DFT results

Calculations on an As DB (neighbors: 2 Ga, 1 In) with F added, close to the interface between Al2O3 and In0.5Ga0.5As(110) (0.6 Å from interface 1 into the In0.5Ga0.5As, whose upper (110) face abuts Al2O3) with TASK (remark: one site in one model; one charge is only metastable; a lower structure may be missing; the passivant doesn't stay bonded at the defect; the defect moves or rebonds away from this site; the same calculation in HSE06 missed its lab check) yield an E_t − E_v (0/-1), In0.5Ga0.5As of -0.10 eV, an E_t − E_v (0/-2), In0.5Ga0.5As of -0.29 eV and an E_t − E_v (-1/-2), In0.5Ga0.5As of -0.48 eV.